Calculated properties

compound, symmetry, case, functional, remark, net magnetization [μB per atom]
Ba2Fe2OS2F2, I4/mmm, -, RPBE, -, 0.88
MoFe2B4, Immm, "+2.25% biaxial strain in the (100) plane, other dimensions held", GGA-PBE, -, 0.21
BiNiTiO5, P-1, -, PBE+U, -, 0.12
La2MnCoSi2, P-4m2, -1% biaxial strain in the (001) plane, PW91, -, 0.19
Fe2Pd, I4/mmm, -, GGA-PBEsol, -, 1.90
Mn2AlO3F, Pnma, -, r2SCAN meta-GGA, -, 0.00
Hg2Zn2V2O9, P-3c1, -, r2SCAN meta-GGA, -, 0.00
Fe3PtPdNi, Pmm2, -, r2SCAN meta-GGA, -, 1.82
MnFePtNi, Pmmm, +2.4% uniaxial strain along [100], WC, -, 1.72
manganese gallium nitride, P4/mmm, -, optB86b-vdW, not the ground state, 0.00
CaAgCoAs2, I-4m2, "-2.25% biaxial strain in the (110) plane, other dimensions held", GGA-PBEsol, not the ground state, 0.13
potassium tetrafluoronickelate(II), I4/mmm, +2.4% biaxial strain in the (001) plane, PBEsol+U, -, 0.29
chromium vanadate, Cmmm, -2% uniaxial strain along [001], GGA-PBE, -, 0.50
NiCu, Pmmn, -, GGA-PBE, -, 0.12
V4CrN5, I4/m, -, GGA-PBEsol, -, 0.06
Ca2MnVO6, I4/mmm, -, r2SCAN meta-GGA, -, 0.00